At the mTASK level, AlPb₂TaO₆ (space group #87) (at 6 GPa) shows a calculated band-gap energy of 4.13 eV.
According to rVV10, MgPtSn (space group F-43m) has a formation energy from the elements of -0.66 eV per atom.
At the BEEF-vdW level, Sc₃Se₂S₂ (space group #12) shows an electronic density of states near the Fermi level (within about 0.2 eV) of 0.466 states/eV per atom.
According to EAM (force field), 4H-silver (-3% uniaxial strain along [0001]) has an energy difference ΔE with respect to the unstrained lattice of 7.249 meV per atom and a tension-positive uniaxial stress of -4.538 GPa.
At the r²SCAN level, Hf4Pt3Au (space group Pm) shows a theoretical density of 16.37 g/cm³, a mean NN distance of 2.752 Å, an a-axis lattice constant of 5.462 Å, a unit-cell parameter b of 4.298 Å, a c-axis length of 6.808 Å and an interaxial angle β in the conventional cell of 108.3 deg.
At the r²SCAN level, In₅N₂Sb₃ (space group #71) shows a formation energy from the elements of 0.28 eV per atom.
At the r²SCAN level, CaAu4Sb2 (space group R-3m) shows a volume of 22.7 A^3/atom.
According to GGA-PBEsol, In₁₃C₂ (space group #166) has a bulk elastic modulus of 46 GPa.